DFT results

Ir$_{3}$LaZn$_{2}$ [P6/mmm] by HISS -> DOS near E$_{F}$ (about ±0.4 eV) 0.458 states/eV per atom
Ag$_{3}$GeMg$_{4}$ [R$\bar{3}$m], neutral vacancy on the germanium sublattice, 32-atom cell, from the pure elements by PET-OMAD-S (machine-learned potential) -> formation enthalpy 0.55 eV
(0 1 0)-oriented BaCu$_{2}$P$_{4}$ surface [Fddd], 10.0 Å film by HSE12s (remark: doubtful: it includes the strain energy of another functional's geometry) -> surface energy 0.71 J/m^2
Al$_{3}$CuGe$_{2}$In$_{3}$ [P$\bar{6}$2m] by HSE06 -> formation energy from the elements 0.07 eV/atom
(1 0 1)-oriented Ni$_{2}$Y$_{3}$Zn surface [P4/mmm], 6.5 Å film by PET-OMat-S (machine-learned potential) -> surface energy 1.25 J/m^2
(0 1 0)-oriented H$_{4}$MgSr surface [Cmc2$_{1}$], 6.6 Å film by HSE06+BSE -> exciton binding energy (lowest direct state) 1.456 eV, E$_{X}$ (lowest bright state) 3.000 eV
(1 0 0)-oriented tetragonal Heusler MnRh$_{2}$Sb surface, 8.2 Å film by BLYP -> net magnetic moment μ 1.09 Bohr magnetons per atom
Ni2AlP [P21/c], (010) surface, 8.2 Å film by PBEsol -> surface energy 1.69 J/m^2
A15 AuTi$_{3}$, substitutional hafnium impurity at the titanium site, 1 in 24 by r²SCAN -> energy of substitution 0.25 eV
LaFAt2 [R3m] by rVV10 -> lowest zone-center optical phonon frequency (negative if imaginary) 48.43 cm⁻¹
Se$_{4}$Ti$_{3}$ [P6$_{3}$/m], substitutional hafnium impurity at the titanium site, 1 in 12 by rMS-RPBEl (remark: doubtful: the average over energy may be far from the value at the Fermi level itself, and can even change the other way) -> DOS near E$_{F}$ (about ±0.4 eV) 0.570 states/eV per atom
BiCdTl$_{3}$ [P2$_{1}$/m] by HSE06 -> calculated bandgap 0.00 eV